Calculated properties

formula, space group, functional, remark, result
orthorhombic Ga3NSb2, F222, DFT (PBEsol), -, volume 21.7 Å³/atom
tetragonal AsF5K2, I4mm, DFT-LDA, without LO-TO splitting, highest zone-center phonon frequency 618 cm-1